When solid Cd(C17H29)2 (C17H29 has SMILES CC(C)(C)c1cc(C(C)(C)C)[c-](C(C)(C)C)c1) (molecular crystal, space group P21/c, 2 formula units per primitive cell) is calculated with rev-vdW-DF2, the mean r(Cd–C) is 2.224 Å, the shortest intermolecular hydrogen–hydrogen contact distance is 2.17 Å, the shortest non-bonded C...H distance between molecules is 2.86 Å and the shortest intermolecular carbon–carbon contact distance is 3.60 Å.